The v(O)–Nb(Hf) pair in monoclinic HfO₂ was studied in r²SCAN, where its binding energy (positive if they attract) (Nb_Hf(+1) + v_O(+2) → Nb_Hf–v_O(+3)) equals -0.36 eV, its binding energy (positive if they attract) (Nb_Hf(+1) + v_O(+1) → Nb_Hf–v_O(+2)) equals 0.20 eV, its binding energy (positive if they attract) (Nb_Hf(0) + v_O(+1) → Nb_Hf–v_O(+1)) equals 0.59 eV, its binding energy (positive if they attract) (Nb_Hf(0) + v_O(0) → Nb_Hf–v_O(0)) equals 0.69 eV, its binding energy (positive if they attract) (Nb_Hf(-1) + v_O(0) → Nb_Hf–v_O(-1)) equals 0.59 eV and its binding energy (positive if they attract) (Nb_Hf(-1) + v_O(-1) → Nb_Hf–v_O(-2)) equals 0.56 eV.